## wurtzite GaN doped with 33.3% Gd on the cation sites, (0001) film, +1% biaxial strain, one Ga32Gd16N48 SQS, lowest-barrier unconstrained switching path found, 48 f.u.
r²SCAN+rVV10 results
remark: not checked against measurements
activation barrier for ferroelectric switching: 50.5 meV per formula unit

## NH3* → NH2* + H* on N-precovered, Si-terminated TaSi2(10-12) (7.9 N/nm²), A = 1.53 nm²
optB88-vdW//rev-vdW-DF2 results
remark: the same calculation in rev-vdW-DF2 missed its lab check on clean surfaces' barriers; the barrier may be too high, as the path starts above the reactants' lowest state; the surface itself rearranges; the layer rearranges into a higher form than its reference, and a lower one may exist; the search may have missed a lower arrangement of the layer; may include a further rebuilding of the surface; any barrier to entering the layer is left out
transition-state energy referenced to the vapour-phase reactant: -0.08 eV